Simulation summary

bare Mo(110), C atom (bonded to 2 O, and to 2 Mo of the surface) of intact adsorbed CO2, coverage 0.89 per nm² by PBEsol ΔSCF on r2SCAN+rVV10 geometries (remark: at best metastable, as a reacted form is lower) => C 1s binding energy (referenced to the Fermi level, calibrated to one measured line) 285.74 eV
reaction Cu(acac)* → Cu(CH3C(O)CHC(CH2)O)* + H* on Cu(111), acac: acetylacetonate by r2SCAN+rVV10//rev-vdW-DF2 (remark: the same calculation in rev-vdW-DF2 missed its lab check) => intrinsic activation energy of the surface step, from the adsorbed reactant 1.12 eV
cubic rocksalt (B1) AlN with 33.3% scandium substitution on the cation sublattice, 0 GPa, Al$_{32}$Sc$_{16}$N$_{48}$ quasirandom supercell, single configuration by r2SCAN+rVV10 (remark: this method missed its lab check) => relative energy with respect to the wurtzite phase 101.9 meV per formula unit
single W atom on freestanding 1H-phase WSe$_2$ monolayer with both Se atoms removed from each of two neighbouring columns, adsorbed state, 77-atom supercell of the sheet by HSE06+rVV10 on r2SCAN+rVV10 geometries => energy of the highest occupied state referenced to the atom-side vacuum level -5.26 eV, LUMO energy referenced to vacuum at the atom-bearing face -4.10 eV
wurtzite BeO in P63mc, interstitial Ru by r2SCAN with HSE06 band edges (remark: a lower state may be missing; less sure for a partly filled d or f shell; a charge may not be stable; an unsure finite-size correction; the carriers may be the host's own; the host's gap may be too narrow) => transition level (+5/+4) above E$_v$ 0.09 eV, transition level (+5/+4) below E$_c$ 9.48 eV
Mg-for-Cu substitution in amorphous Cu$_{50}$Ta$_{50}$, average over sites by r²SCAN (remark: not checked against measurements; a learned potential made the glass; only 2 sites gave a value; sites were chosen for an easy hop of the host's atom) => binding energy to a neighboring Cu vacancy (positive = attractive) 0.26 eV
interstitial H in amorphous In-Ga-Zn-O with an In:Ga:Zn atomic ratio of 1:1:2, Δμ = 0 relative to ½H$_2$, E$_F$ = CBM, sample 8 with 162 atoms by r²SCAN (remark: a learned potential made the glass; not checked against measurements; the trap may ionise in a larger cell; includes a lasting rearrangement of the glass) => formation energy of a hydroxyl with two nearby trapped electrons at the most stable site in charge state -1 -0.05 eV
short-circuited metal-ferroelectric-metal capacitor of P4mm BaTiO$_3$(001) with SrO-terminated SrRuO$_3$(001) as the metal, 17 cation planes thick, ending in TiO2, cubic perovskite SrRuO3 strained to fit the film, abrupt single-domain model, with Zr in place of all the outermost cations at its top interface, polarized toward the top interface by HSE06 band edges on the r2SCAN+rVV10 line-up (remark: this method missed its lab check) => electron Schottky barrier height with polarization pointing away from the interface 1.61 eV, electron Schottky barrier height with polarization pointing toward the interface 1.07 eV, hole barrier height for polarization directed away from the interface 1.72 eV, hole barrier height for polarization directed toward the interface 2.25 eV
(111) facet of SrF$_2$, reaction Sr(acac)2* → Sr vacancy + Sr(acac)2(g) at a top Sr atom (originally bonded to 7 F), 1.29 nm² surface cell by RPBE//r2SCAN+rVV10 (remark: not checked against measurements; crowded by its periodic images) => energy to desorb the etch product 1.74 eV
dried a-SiO$_2$ with strained, exposed Si atoms and 1.4 free OH groups per nm², C atom (bonded to 2 H and 2 C; C-C 1.51 to 1.53 Å) of intact adsorbed BuOH, at a coverage of 0.69/nm² by PBEsol ΔSCF on r2SCAN+rVV10 geometries (remark: not checked against measurements; one small patch, and a learned potential made the glass; the surface is metastable, as it has a lower form) => core-level C 1s binding-energy shift (relative to C bonded to 2 H and 2 C in gaseous BuOH, 1.51 and 1.52 Å from its heavy neighbours) 0.92 eV
am-InGaZnO$_4$, O atom (neighbours Ga at 1.79 Å (which has 4 O), Ga at 1.79 Å (4 O); 2.96 Å from the defect) at an O vacancy holding one H (charge +1; as H on metal; the missing O was bonded to 1 Ga and 2 Zn; nearest metals Zn at 1.9 Å, Zn at 2.1 Å, Ga at 2.1 Å, Zn at 2.8 Å and In at 3.3 Å) by r²SCAN (remark: not checked against measurements; a learned potential made the glass; includes a lasting rearrangement of the glass; without the cell's charged background, about 0.2 eV higher per unit of positive charge; with the core hole its sign may differ) => O 1s XPS binding energy shift (initial-state approximation) referenced to the mean of all O sites in the defect-free film -0.57 eV, change in the atom's initial-state O 1s binding energy on introducing the defect -0.94 eV
Si-O bond breaking by H$_2$F$_3$⁻(aq) in SiO$_2$ modeled as a Si(OH)$_3$-OSi(OH)$_3$ cluster, 1 M etchant, 3 more waters treated explicitly, associative channel by ωB97M-V/C-PCM//B3LYP-D4 (remark: this method missed its lab check) => Gibbs free energy of the reactant complex relative to the separated reactants at 25 °C -0.6 kJ mol⁻¹, relative Gibbs energy of TS1 (Si-F formation, 25 °C, separated reactants taken as zero) 31.5 kJ mol⁻¹, Gibbs free energy of the intermediate (adduct) relative to the separated reactants at 25 °C 19.7 kJ mol⁻¹, Gibbs free energy of TS2 (Si–O bond cleavage with H transfer) relative to the separated reactants at 25 °C 38.5 kJ mol⁻¹, Gibbs free energy change from the separated reactants to the product complex at 25 °C -12.9 kJ mol⁻¹